formula & symmetry & theory & formation energy [eV/atom] & experimental value \\
\hline
orthorhombic SrYO$_4$B & No. 62 & r²SCAN & -3.35 & - \\
rhombohedral GaS (gallium monosulfide) & No. 160 & r2SCAN+rVV10 & -0.77 & GaS (P63/mmc): formation enthalpy = -209.3 kJ/mol, or -1.085 eV/atom (298 K) \\
trigonal InGeO$_3$ & No. 162 & r²SCAN & -1.67 & - \\
triclinic Zn$_2$(PO$_4$)(OH) (zinc hydroxide phosphate) & No. 2 & r²SCAN & -1.92 & - \\
Sc4As3Te & Cmmm & r²SCAN & -1.54 & - \\
triclinic IrBiAc$_2$O$_8$ & No. 2 & r²SCAN & -2.13 & - \\
CaW2O6 & P1 & r2SCAN+U & -2.44 & - \\
monoclinic Bi$_4$Ti$_3$O$_{12}$ (BIT) & No. 9 & r²SCAN & -2.29 & - \\
rhombohedral Al$_2$Zn$_3$S$_6$ & No. 146 & r²SCAN & -1.10 & - \\
rhombohedral SnZnSbAs & No. 160 & r2SCAN+rVV10 & -0.13 & - \\
tetragonal SnGe$_3$ & No. 115 & r²SCAN & 0.05 & - \\
scheelite-type BiLiF$_4$ & - & r²SCAN & -2.80 & - \\
orthorhombic InHoBa$_2$Se$_5$ & No. 36 & r2SCAN+rVV10 & -1.94 & - \\
monoclinic V$_4$Sr$_4$O$_{11}$ & No. 6 & r2SCAN+U & -2.87 & - \\
TaTe4 & P4/mcc & r2SCAN+rVV10 & -0.28 & - \\
rhombohedral Ti$_5$CN$_4$ & No. 166 & r²SCAN & -1.76 & - \\
triclinic AsTeSe$_2$ & No. 1 & r2SCAN+rVV10 & -0.03 & - \\
monoclinic Ca$_2$Ta$_2$O$_7$ (calcium pyrotantalate) & No. 12 & r²SCAN & -3.27 & - \\
orthorhombic Na$_3$La$_2$B$_3$O$_9$ & No. 38 & r²SCAN & -2.87 & - \\
triclinic Mo$_2$Si$_4$O$_{23}$P$_4$ & No. 2 & r2SCAN+U & -2.59 & - \\
barite-type calcium sulphate & - & r²SCAN & -2.35 & CaSO4 (orthorhombic, Cmcm): formation enthalpy = -1434.1 kJ/mol, or -2.4772 eV/atom (298 K) \\
tetragonal Mn$_2$YGe$_2$ & No. 139 & r²SCAN & -0.59 & - \\
tetragonal Sm$_4$Na$_5$Si$_4$O$_{16}$F & No. 82 & r²SCAN & -3.17 & - \\
orthorhombic KCuPO$_4$ (potassium copper phosphate) & No. 64 & r²SCAN & -2.01 & - \\